DFT results

| compound | symmetry | functional | net magnetic moment [μB per atom] |
|---|---|---|---|
| Mn-Pt compound Mn2Pt | #123 | DFT (r2SCAN) | 0.69 |